InGaS2 in P-6m2, -1.5% uniaxial strain along [0001] by SevenNet-l3i5+D3(BJ) (machine-learned potential) => V/N 24 Å³/atom
trigonal Te by PBE+D3(BJ) => min. optical phonon freq. at Γ (imag. as negative) 81.12 cm^-1